crystal & symmetry & system & theory & remark & result \\
\hline
MnCl$_{2}$ (10$\bar{1}$4) & - & reaction Mn* + 2 Cl* + 2 Hhfac(g) → Mn vacancy + Mn(hfac)2(g) + 2 HCl(g) at a top Mn atom (originally bonded to 5 Cl), 1.58 nm² cell & RPBE//r²SCAN+rVV10 & r2SCAN+rVV10 missed its lab check on which materials etch & net reaction energy per atom removed 1.03 eV \\
single Hf atom on freestanding 1H-phase TaS$_{2}$ monolayer with two S vacancies on opposite faces at nearest sites & - & - & r²SCAN+rVV10 on rev-vdW-DF2 geometries & not checked against measurements; noisy, as this method makes the sheet falsely magnetic & through-plane migration barrier across the sheet from the landing site 2.21 eV \\
amorphous indium gallium zinc oxide with an atomic ratio of In:Ga:Zn = 2:3:1 & - & In atom (neighbours O at 2.09, 2.10, 2.12, 2.21 and 2.31 Å; nearest metal Ga at 3.13 Å; 2.37 Å from the defect) at an O vacancy (charge +1; the missing O was bonded to 2 In and 2 Ga; nearest metals In at 2.0 Å, In at 2.4 Å, Ga at 2.4 Å, Ga at 2.7 Å and Zn at 3.1 Å) & HSE06 on r²SCAN geometries & not checked against measurements; a learned potential made the glass; it may ionize in a larger cell; this method's Ga and In couplings were 30 to 70% too small in two measured radicals; the isotropic part lacks core polarization; this form is never the stable one in HSE06 & a$_{iso}$(¹¹⁵In) 428 MHz; ¹¹⁵In A-tensor principal value (smallest by absolute value) 413 MHz; ¹¹⁵In hyperfine coupling tensor principal component (intermediate in magnitude) 415 MHz; principal ¹¹⁵In hyperfine coupling constant of greatest magnitude 456 MHz \\
monoclinic ZrO$_{2}$ & - & Ge replacing Zr, in its lowest form at each charge & DD-r²SCAN & not checked against measurements & lowest principal value of the force dipole tensor at defect charge q = -2, Fermi level at the top of the valence band (positive when it dilates the crystal) 8.2 eV; middle eigenvalue of the elastic dipole tensor, charge state -2, E$_{F}$ at the valence band maximum (positive for lattice expansion) 10.2 eV; largest principal value of the elastic dipole tensor in charge state -2 with the Fermi level at the VBM (positive for lattice expansion) 19.5 eV \\
O vacancy with added 2 H near the interface of amorphous Al2O3 on β-Ga2O3(-201) & - & 1.1 Å into the β-Ga2O3 from interface 1 & HISS & one site in one model; the passivant doesn't stay bonded at the defect; includes a wider rearrangement of the stack; not checked against measurements & binding energy (positive if bound) relative to 2 free H atoms (Fermi level at the VBM of β-Ga2O3) 12.44 eV; binding energy (positive if bound) relative to 2 free H atoms (Fermi level at mid-gap of β-Ga2O3) 7.09 eV \\
SiH3CH3 adsorbed on Si-terminated NiSi2(111) & - & - & detailed balance with unit sticking on r²SCAN+rVV10//rev-vdW-DF2 & the same calculation in rev-vdW-DF2 missed its lab check on binding energies & log10 of the rate constant for desorption in s⁻¹ at 200 °C 12.3; log10 of the rate constant for desorption in s⁻¹ at 300 °C 12.6; log10 of the rate constant for desorption in s⁻¹ at 400 °C 12.8 \\
clean Si(001) (2×1) with two atomic layers of Ge on top & - & neutral Sn atom on Si's site, 2.36 nm² cell & r²SCAN+rVV10 & - & mean length of the Sn atom's bonds to the host (in the third atomic layer (between the dimer rows)) 2.57 Å; mean length of the Sn atom's bonds to the host (in the fourth atomic layer (between the dimer rows)) 2.55 Å; mean length of the Sn atom's bonds to the host (in the fourth atomic layer (under a dimer row)) 2.54 Å; mean Sn-host bond distance (Sn in the 6th atomic layer) 2.53 Å; mean length of the Sn atom's bonds to the host (in the ninth atomic layer) 2.53 Å \\
orthorhombic TiSi & Pnma & antisite Si on the Ti sublattice & PBEsol + dilute-defect thermodynamics & not checked against measurements & effective formation energy at 300 °C in the stoichiometric crystal 3.36 eV; E$_{f}$^eff (300 °C, 0.2 at.% excess Si) 0.00 eV; E$_{f}$^eff (300 °C, 0.2 at.% excess Ti) 6.70 eV \\
clean surface of InGaZnO$_{4}$ in the amorphous phase & - & Ti atom (bonded to 4 Cl, and to 2 O of the surface) of intact adsorbed TiCl4, coverage 0.86 per nm² & r²SCAN ΔSCF on r²SCAN+rVV10 geometries & not checked against measurements; one small patch, and a learned potential made the glass; less sure for a transition metal in a compound & initial-state Ti 2p3/2 chemical shift referenced to Ti bonded to 4 Cl atoms in the free TiCl$_{4}$ molecule 0.76 eV \\
amorphous indium gallium zinc oxide with an atomic ratio of In:Ga:Zn = 4:1:1 & - & O atom (bonded to 3 In and 1 Zn; 2.46 Å from the defect) at an O vacancy holding two H (charge +2; as one H on metal and a hydroxyl; the missing O was bonded to 3 In and 1 Ga; nearest metals In at 2.2 Å, In at 2.2 Å, In at 2.3 Å, Ga at 2.4 Å and In at 3.1 Å) & r2SCAN & such values missed their lab check; a learned potential made the glass & ¹⁷O NMR quadrupolar coupling parameter C_Q 3.46 MHz; quadrupolar asymmetry parameter η$_{Q}$ 0.45 \\
the reaction CCC* → C2* + C* on Al/Rh-terminated RhAl(110) & - & - & harmonic transition-state theory on optB88-vdW//rev-vdW-DF2 & the same calculation in rev-vdW-DF2 missed its lab check on barriers & log10 of the forward rate constant in s⁻¹ at 200 °C -2.6; log10 of the forward rate constant in s⁻¹ at 300 °C 0.2; log10 of the forward rate constant in s⁻¹ at 400 °C 2.1; common logarithm of the rate constant of the back reaction in s⁻¹ per site, at 300 °C and unit coverages 0.5 \\
monoclinic HfO$_{2}$ & P2$_{1}$/c & Fe in an interstitial position, charge +2, spin 2, about Ci symmetry, nucleus: Hf with 7 O at 2.04 to 2.22 Å, 2.99 Å from the atom with the most spin, mean of 2 alike & DD-PBE0 on HSE06 geometries & hardly checked against measurements for such a metal; the isotropic part lacks core polarization & isotropic hyperfine coupling constant of ¹⁷⁷Hf 0.90 MHz; ¹⁷⁷Hf anisotropic hyperfine parameter b (A∥ = a + 2b) 0.08 MHz \\